Simulation summary

DFT (r2SCAN) predicts that RaGeO3 (P6_3/mmc) has a theoretical density of 7.74 g/cc and an atomisation energy per atom of 5.12 eV atom⁻¹. DFT (r2SCAN) predicts that La2RuAl3 (P6_3/mmc) has a theoretical density of 6.02 g/cc, an energy relative to competing phases of -3 meV atom⁻¹, an atomisation energy per atom of 4.73 eV atom⁻¹ and a density of states at the Fermi level of 0.29 per eV per atom. r2SCAN+rVV10 predicts that AgHgCdTe3 (C2/m) has a theoretical density of 6.96 g/cc, an energy relative to competing phases of 91 meV atom⁻¹, an atomisation energy per atom of 2.28 eV atom⁻¹ and a density of states at the Fermi level of 0.42 per eV per atom. r2SCAN+rVV10 predicts that RbYTe2 (R-3m) has a theoretical density of 4.83 g/cc, an energy relative to competing phases of -141 meV atom⁻¹ and an atomisation energy per atom of 4.19 eV atom⁻¹. DFT (r2SCAN) predicts that Cu2NiSi (P-3m1) has a theoretical density of 7.37 g/cc, an energy relative to competing phases of 185 meV atom⁻¹, an atomisation energy per atom of 4.34 eV atom⁻¹ and a density of states at the Fermi level of 0.44 per eV per atom. DFT (r2SCAN) gives Y2Re3Ir (R-3m) a theoretical density of 13.96 g/cc, an energy relative to competing phases of 52 meV atom⁻¹, an atomisation energy per atom of 6.71 eV atom⁻¹ and a density of states at the Fermi level of 0.90 per eV per atom. DFT (r2SCAN) gives CaGeN2 (I-42d) a theoretical density of 4.45 g/cc, an energy relative to competing phases of 7 meV atom⁻¹ and an atomisation energy per atom of 4.68 eV atom⁻¹. DFT (r2SCAN) gives Co4AlSi3 (Im-3m) a theoretical density of 6.79 g/cc, an energy relative to competing phases of 46 meV atom⁻¹, an atomisation energy per atom of 5.02 eV atom⁻¹ and a density of states at the Fermi level of 0.14 per eV per atom. DFT (r2SCAN) predicts that CoIr2 (R-3m) has a theoretical density of 18.45 g/cc, an energy relative to competing phases of 46 meV atom⁻¹, an atomisation energy per atom of 6.28 eV atom⁻¹ and a density of states at the Fermi level of 0.85 per eV per atom. DFT (r2SCAN) predicts that TiNi2Cd3 (Fd-3m) has a theoretical density of 8.67 g/cc, an energy relative to competing phases of 17 meV atom⁻¹, an atomisation energy per atom of 3.07 eV atom⁻¹ and a density of states at the Fermi level of 0.39 per eV per atom. r2SCAN+rVV10 predicts that Tl2Zr4Te5 (P6_3/mmc) (non-spin-polarized) has a theoretical density of 8.04 g/cc, an atomisation energy per atom of 4.59 eV atom⁻¹ and a density of states at the Fermi level of 0.43 per eV per atom. DFT (r2SCAN) gives FeGe (P6_3/mmc) a theoretical density of 7.35 g/cc, an atomisation energy per atom of 4.28 eV atom⁻¹ and a density of states at the Fermi level of 0.314 per eV per atom.